1. Σ9 (221) symmetric tilt grain boundary about the [1-10] axis in CsCl-type RuAl with W in place of Al, 1.25 solute atoms per nm²: DFT (r2SCAN) (remark: the solute's site lies off the boundary plane) smallest distance between an tungsten atom and any ruthenium atom 2.50 Å, smallest distance between an tungsten atom and any aluminum atom 2.83 Å, Bader charge of the W solute 0.80 e, normal expansion relative to the clean grain boundary 0.04 Å